Simulation summary

Formula & Theory & Remark & Result \\
\hline
a single Al adatom on Al(111) with Pb in a quarter of its top layer & transition-state theory on PBEsol & not checked against measurements; the adatom is metastable, as it's lower once it enters or rearranges the surface; the added element's arrangement is assumed; the prefactor is assumed, and may be tenfold off & rate per path of hopping in the easiest direction (25 °C) 350 s⁻¹; rate per path of hopping in the easiest direction (100 °C) 51000 s⁻¹; rate per path of hopping in the easiest direction (250 °C) 1.6e+07 s⁻¹; rate per path of hopping in the easiest direction (400 °C) 4.1e+08 s⁻¹ \\
Co_1 on clean ZrN(100) & transition-state theory on RPBE with r²SCAN+rVV10's prefactor & the same calculation in r2SCAN+rVV10 missed its lab check on barriers; the program warned about an electronic state & rate per path of hopping in the easiest direction (25 °C) 50 s⁻¹; rate per path of hopping in the easiest direction (100 °C) 8200 s⁻¹; rate per path of hopping in the easiest direction (250 °C) 2.8e+06 s⁻¹; rate per path of hopping in the easiest direction (400 °C) 7.1e+07 s⁻¹ \\
isolated W adatom on Mo(110) with 25% Pt in the top layer & transition-state theory on RPBE with r²SCAN+rVV10's prefactor & not checked against measurements; the added element's arrangement is assumed & rate per path of hopping in the easiest direction (25 °C) 2.5e-08 s⁻¹; rate per path of hopping in the easiest direction (100 °C) 0.00025 s⁻¹; rate per path of hopping in the easiest direction (250 °C) 9.3 s⁻¹; rate per path of hopping in the easiest direction (400 °C) 3200 s⁻¹ \\
a single Au adatom on monolayer 1T-SnS2 & transition-state theory on PBEsol with r²SCAN+rVV10's prefactor & the same calculation in r2SCAN+rVV10 missed its lab check on barriers & rate per path of hopping in the easiest direction (25 °C) 84 s⁻¹; rate per path of hopping in the easiest direction (100 °C) 13000 s⁻¹; rate per path of hopping in the easiest direction (250 °C) 3.9e+06 s⁻¹; rate per path of hopping in the easiest direction (400 °C) 9.3e+07 s⁻¹ \\
a single F adatom on Au(100) & transition-state theory on PBEsol with r²SCAN+rVV10's prefactor & the same calculation in r2SCAN+rVV10 missed its lab check on barriers; only a scale, as the barrier is under 3 kT & rate per path of hopping in the easiest direction (400 °C) 2.9e+11 s⁻¹ \\
single Fe adatom on the W(211) surface & transition-state theory on PBEsol & the same calculation in r2SCAN+rVV10 missed its lab check on barriers & rate per path of hopping in the easiest direction (25 °C) 740 s⁻¹; rate per path of hopping in the easiest direction (100 °C) 63000 s⁻¹; rate per path of hopping in the easiest direction (250 °C) 1e+07 s⁻¹; rate per path of hopping in the easiest direction (400 °C) 1.7e+08 s⁻¹ \\
single Ga adatom on the Pt(100) surface & transition-state theory on r²SCAN+rVV10 & this method missed its lab check on barriers & rate per path of hopping in the easiest direction (25 °C) 2.2e-05 s⁻¹; rate per path of hopping in the easiest direction (100 °C) 0.070 s⁻¹; rate per path of hopping in the easiest direction (250 °C) 700 s⁻¹; rate per path of hopping in the easiest direction (400 °C) 120000 s⁻¹ \\
individual sodium adatom on the surface of monolayer 1T-PtSe$_{2}$ & transition-state theory on HSE06//r²SCAN+rVV10 with r²SCAN+rVV10's prefactor & the same calculation in r2SCAN+rVV10 missed its lab check on barriers; the program warned about an electronic state; may depend on the cell and k-mesh & rate per path of hopping in the easiest direction (25 °C) 5.6e+10 s⁻¹; rate per path of hopping in the easiest direction (100 °C) 1.2e+11 s⁻¹ \\